Computed values

Q: What does PET-OMAD-S (machine-learned potential) give for AlInS3 (R-3, rhombohedral) (remark: without LO-TO splitting)?
A: The top zone-centre optical mode is 376 cm-1.

Q: What does PBE give for CdSSeZn (Pmm2, orthorhombic) (-1% biaxial strain parallel to (010)) (remark: without LO-TO splitting)?
A: The top zone-centre optical mode is 259 cm-1.

Q: What does MACE-MPA-0 (machine-learned potential) give for O6SnSrTi2 (P4mm, tetragonal) (remark: doubtful: it relaxed to a cell whose proportions differ from the given one's by over 8%; without LO-TO splitting)?
A: The top zone-centre optical mode is 851 cm-1.

Task: estimate the PBE+D3(BJ) result for LiSe2O2Cl (Imm2) (on the lattice of LiS2O2Cl) (remark: without LO-TO splitting).
Answer: top zone-centre optical mode 807 cm-1

Task: estimate the PET-OMat-S (machine-learned potential) result for O4SiTi (Cmmm, orthorhombic) (+0.8% biaxial strain parallel to (010)) (remark: without LO-TO splitting).
Answer: top zone-centre optical mode 817 cm-1

Task: estimate the PBE result for CaCl2 (Fm-3m, cubic) (remark: without LO-TO splitting).
Answer: top zone-centre optical mode 186 cm-1

Task: estimate the EAM (force field) result for hcp Cu (P63/mmc, hexagonal) (+2% biaxial strain parallel to (0001)) (remark: without LO-TO splitting).
Answer: top zone-centre optical mode 265 cm-1

Q: What does PW91 give for H3ILi4O3 (P21/m, monoclinic) (remark: without LO-TO splitting)?
A: The top zone-centre optical mode is 3508 cm-1.

Q: What does r2SCAN+D3(BJ)-ATM give for antifluorite Rb2Se (Fm-3m) (+2.4% biaxial strain in the (110) plane, other dimensions held) (remark: without LO-TO splitting)?
A: The top zone-centre optical mode is 98 cm-1.

Task: estimate the PBE result for F7K2Mn2Rb (I4/mmm, tetragonal) (ε_biax = +1.5% in the (001) plane, all other strains zero) (remark: not the ground state; without LO-TO splitting).
Answer: top zone-centre optical mode 384 cm-1

Task: estimate the MACE-MPA-0 (machine-learned potential) result for CaO6Sn2Sr (I-42m, tetragonal) (remark: without LO-TO splitting).
Answer: top zone-centre optical mode 726 cm-1

Task: estimate the PBE+D3 result for Hg3STe2 (P3m1, trigonal) (+1.5% strain along the [0001] axis, no transverse cell relaxation) (remark: without LO-TO splitting).
Answer: top zone-centre optical mode 230 cm-1

Task: estimate the PET-OMat-S (machine-learned potential) result for B6Ba2NiO12 (R-3, rhombohedral) (remark: without LO-TO splitting).
Answer: top zone-centre optical mode 1500 cm-1

Q: What does r²SCAN give for N4PbSi2 (I-42d, tetragonal) (remark: without LO-TO splitting)?
A: The top zone-centre optical mode is 927 cm-1.

Task: estimate the MACE-MPA-0 (machine-learned potential) result for AlIn2N4Y (I4/mmm, tetragonal) (remark: without LO-TO splitting).
Answer: top zone-centre optical mode 509 cm-1

Task: estimate the PET-MAD-S 1.6 (machine-learned potential) result for HfSi2V (Pmmm, orthorhombic) (remark: without LO-TO splitting).
Answer: top zone-centre optical mode 396 cm-1

Task: estimate the PBE result for a sheet of HfBiCl (+2% biaxial strain in its plane) (remark: without LO-TO splitting).
Answer: top zone-centre optical mode 271 cm-1

Task: estimate the PET-OMat-S (machine-learned potential) result for PtIr3Si4 (P4mm) (remark: without LO-TO splitting).
Answer: top zone-centre optical mode 390 cm-1

Task: estimate the PET-OMAD-S (machine-learned potential) result for ordered CdS0.75Te0.25 (R-3m, rhombohedral) (remark: without LO-TO splitting).
Answer: top zone-centre optical mode 249 cm-1

Task: estimate the MACE-MPA-0 (machine-learned potential) result for SeTe2Zn3 (I-4m2, tetragonal) (remark: without LO-TO splitting).
Answer: top zone-centre optical mode 194 cm-1

Task: estimate the PET-OMat-S (machine-learned potential) result for Cr3O7P (R3m, rhombohedral) (remark: without LO-TO splitting).
Answer: top zone-centre optical mode 1047 cm-1

Task: estimate the PBEsol result for cubic perovskite AlO3Y (remark: without LO-TO splitting).
Answer: top zone-centre optical mode 797 cm-1

Task: estimate the PET-OMAD-S (machine-learned potential) result for GeSb2Se2Te2 (Imm2) (remark: without LO-TO splitting).
Answer: top zone-centre optical mode 193 cm-1

Q: What does LDA give for Cu2GaO4Sc (P-3m1, trigonal) (remark: without LO-TO splitting)?
A: The top zone-centre optical mode is 777 cm-1.